Computed values

We ran r2SCAN+rVV10 on Ba5GeBi2 [Pnma] and found that its hydrostatic pressure coefficient of the energy gap is 28.8 meV/GPa, its calculated volume deformation potential of the band gap a$_{V}$ is -0.71 eV, its calculated derivative of the smallest direct gap with respect to ln V is -1.15 eV and its bulk modulus under hydrostatic loading is 24.8 GPa.
We ran r2SCAN+U on Ba1 Er1 Fe4 O7 [C2, #5] (remark: 4f levels left out; 4f moments left out) and found that its hydrostatic pressure coefficient of the energy gap is 9.3 meV/GPa, its calculated volume deformation potential of the band gap a$_{V}$ is -1.13 eV, its calculated derivative of the smallest direct gap with respect to ln V is -1.52 eV, its d ln M/d ln V is 0.10 and its bulk modulus under hydrostatic loading is 122 GPa.
We ran r2SCAN meta-GGA on La1 O20 Zr9 [P1, #1] and found that its hydrostatic pressure coefficient of the energy gap is -1.4 meV/GPa, its calculated volume deformation potential of the band gap a$_{V}$ is 0.27 eV and its bulk modulus under hydrostatic loading is 198 GPa.
When BiRuF6 [R-3] is calculated with r2SCAN meta-GGA, the hydrostatic pressure coefficient of the energy gap is -29.2 meV/GPa, the calculated volume deformation potential of the band gap a$_{V}$ is 0.58 eV, the calculated derivative of the smallest direct gap with respect to ln V is 0.58 eV, the d ln M/d ln V is 0.10 and the bulk modulus under hydrostatic loading is 20.0 GPa.
We ran r2SCAN+rVV10 on C$_{4}$H$_{4}$O$_{6}$Pb [P2$_{1}$2$_{1}$2$_{1}$, #19] and found that its hydrostatic pressure coefficient of the energy gap is -43.4 meV/GPa, its calculated volume deformation potential of the band gap a$_{V}$ is 1.52 eV and its bulk modulus under hydrostatic loading is 35.1 GPa.
We ran r2SCAN meta-GGA on La(SeO3)F [P21/c] and found that its hydrostatic pressure coefficient of the energy gap is 1.5 meV/GPa, its calculated volume deformation potential of the band gap a$_{V}$ is -0.10 eV, its calculated derivative of the smallest direct gap with respect to ln V is 0.09 eV and its bulk modulus under hydrostatic loading is 62.1 GPa.
We ran r2SCAN meta-GGA on Mg1 Nb2 O6 [P2$_{1}$/c, #14] and found that its hydrostatic pressure coefficient of the energy gap is 0.8 meV/GPa, its calculated volume deformation potential of the band gap a$_{V}$ is -0.09 eV, its calculated derivative of the smallest direct gap with respect to ln V is -0.02 eV and its bulk modulus under hydrostatic loading is 110 GPa.
We ran r2SCAN+rVV10 on C$_{11}$H$_{15}$N$_{3}$O$_{5}$ [P$\bar{1}$, #2] and found that its hydrostatic pressure coefficient of the energy gap is -81.2 meV/GPa, its calculated volume deformation potential of the band gap a$_{V}$ is 1.19 eV, its calculated derivative of the smallest direct gap with respect to ln V is 1.06 eV and its bulk modulus under hydrostatic loading is 14.7 GPa.
We ran r2SCAN meta-GGA on Al4 As2 O9 [Pbam, #55] and found that its hydrostatic pressure coefficient of the energy gap is 1.8 meV/GPa, its calculated volume deformation potential of the band gap a$_{V}$ is -0.22 eV, its calculated derivative of the smallest direct gap with respect to ln V is -1.13 eV and its bulk modulus under hydrostatic loading is 121 GPa.
We ran r2SCAN meta-GGA on Sc3VO7 [C2221] and found that its hydrostatic pressure coefficient of the energy gap is -3.7 meV/GPa, its calculated volume deformation potential of the band gap a$_{V}$ is 0.63 eV, its calculated derivative of the smallest direct gap with respect to ln V is -1.67 eV and its bulk modulus under hydrostatic loading is 172 GPa.
When Bi1 K1 O12 P4 [P2$_{1}$/c, #14] is calculated with r2SCAN meta-GGA, the hydrostatic pressure coefficient of the energy gap is 72.3 meV/GPa, the calculated volume deformation potential of the band gap a$_{V}$ is -3.89 eV, the calculated derivative of the smallest direct gap with respect to ln V is -3.91 eV and the bulk modulus under hydrostatic loading is 53.8 GPa.
We ran r2SCAN+U+rVV10 on C6H12MnO14P2 [P-1] and found that its hydrostatic pressure coefficient of the energy gap is -159 meV/GPa, its calculated volume deformation potential of the band gap a$_{V}$ is 3.24 eV, its calculated derivative of the smallest direct gap with respect to ln V is 3.22 eV, its d ln M/d ln V is 0.00 and its bulk modulus under hydrostatic loading is 20.4 GPa.
We ran r2SCAN+U on Co2 O7 P1 V1 [Cm, #8] and found that its hydrostatic pressure coefficient of the energy gap is -27.7 meV/GPa, its calculated volume deformation potential of the band gap a$_{V}$ is 3.47 eV, its calculated derivative of the smallest direct gap with respect to ln V is 3.14 eV, its d ln M/d ln V is -0.01 and its bulk modulus under hydrostatic loading is 125 GPa.
We ran r2SCAN meta-GGA on Ba5 Bi2 O11 [C2, #5] and found that its hydrostatic pressure coefficient of the energy gap is 61.8 meV/GPa, its calculated volume deformation potential of the band gap a$_{V}$ is -4.00 eV, its calculated derivative of the smallest direct gap with respect to ln V is -4.00 eV and its bulk modulus under hydrostatic loading is 64.7 GPa.
We ran r2SCAN meta-GGA on K1 O6 Ru1 Te1 [P312, #149] and found that its hydrostatic pressure coefficient of the energy gap is 3.8 meV/GPa, its calculated volume deformation potential of the band gap a$_{V}$ is -0.16 eV, its calculated derivative of the smallest direct gap with respect to ln V is -0.22 eV, its d ln M/d ln V is 0.02 and its bulk modulus under hydrostatic loading is 42.1 GPa.
We ran r2SCAN+rVV10 on Bi1 Li1 Sr1 [Pnma, #62] and found that its hydrostatic pressure coefficient of the energy gap is -53.0 meV/GPa, its calculated volume deformation potential of the band gap a$_{V}$ is 1.75 eV, its calculated derivative of the smallest direct gap with respect to ln V is 1.75 eV and its bulk modulus under hydrostatic loading is 33.0 GPa.
When Gd1 O5 Ti2 [Pbam, #55] is calculated with r2SCAN+U, the hydrostatic pressure coefficient of the energy gap is -14.6 meV/GPa, the calculated volume deformation potential of the band gap a$_{V}$ is 2.24 eV, the calculated derivative of the smallest direct gap with respect to ln V is 1.93 eV, the d ln M/d ln V is 0.08 and the bulk modulus under hydrostatic loading is 154 GPa.
We ran r2SCAN meta-GGA on Cd4 S6 Si1 [Cc, #9] and found that its hydrostatic pressure coefficient of the energy gap is 43.0 meV/GPa, its calculated volume deformation potential of the band gap a$_{V}$ is -1.81 eV, its calculated derivative of the smallest direct gap with respect to ln V is -1.81 eV and its bulk modulus under hydrostatic loading is 42.0 GPa.
When Ga1 N3 Sr3 [P6$_{3}$/m, #176] is calculated with r2SCAN meta-GGA, the hydrostatic pressure coefficient of the energy gap is 19.4 meV/GPa, the calculated volume deformation potential of the band gap a$_{V}$ is -1.31 eV, the calculated derivative of the smallest direct gap with respect to ln V is -1.35 eV and the bulk modulus under hydrostatic loading is 67.2 GPa.
When F7 Ge1 Y1 [P2$_{1}$/c, #14] is calculated with r2SCAN meta-GGA, the hydrostatic pressure coefficient of the energy gap is 75.3 meV/GPa, the calculated volume deformation potential of the band gap a$_{V}$ is -4.72 eV, the calculated derivative of the smallest direct gap with respect to ln V is -4.72 eV and the bulk modulus under hydrostatic loading is 62.7 GPa.
We ran r2SCAN meta-GGA on O7 Rb2 Sc4 [P$\bar{3}$1m, #162] and found that its hydrostatic pressure coefficient of the energy gap is 18.4 meV/GPa, its calculated volume deformation potential of the band gap a$_{V}$ is -1.98 eV, its calculated derivative of the smallest direct gap with respect to ln V is -2.24 eV and its bulk modulus under hydrostatic loading is 107 GPa.
When Ca3Rh(CN)3 [P63/m] is calculated with r2SCAN meta-GGA, the hydrostatic pressure coefficient of the energy gap is -7.9 meV/GPa, the calculated volume deformation potential of the band gap a$_{V}$ is 0.56 eV, the calculated derivative of the smallest direct gap with respect to ln V is 0.59 eV and the bulk modulus under hydrostatic loading is 70.4 GPa.
We ran r2SCAN+rVV10 on C$_{12}$H$_{36}$Br$_{2}$P$_{4}$Tc [I$\bar{4}$2m, #121] and found that its hydrostatic pressure coefficient of the energy gap is -6.8 meV/GPa, its calculated volume deformation potential of the band gap a$_{V}$ is 0.07 eV, its calculated derivative of the smallest direct gap with respect to ln V is 0.07 eV and its bulk modulus under hydrostatic loading is 10.8 GPa.
We ran r2SCAN+rVV10 on Nb2 Se9 [P$\bar{1}$, #2] and found that its hydrostatic pressure coefficient of the energy gap is -128 meV/GPa, its calculated volume deformation potential of the band gap a$_{V}$ is 2.30 eV, its calculated derivative of the smallest direct gap with respect to ln V is 2.26 eV and its bulk modulus under hydrostatic loading is 18.0 GPa.